| Compound | Case | Functional | Remark | Log10 of the equilibrium fractional coverage by the intact molecule, ignoring reactions (250 °C) |
|---|---|---|---|---|
| bare Cu(111) slab | tricarbonyl(2,3-dimethylbutadiene)ruthenium adsorbed on a full inhibitor layer of acetic acid (bound by AcOH → C2H3O2* + ½ H2; 6.7 per nm²), 1.48 nm² supercell, gas pressure 10 Pa | transition-state theory on r²SCAN+rVV10 | not checked against measurements; with estimated vibrations | -11.2 |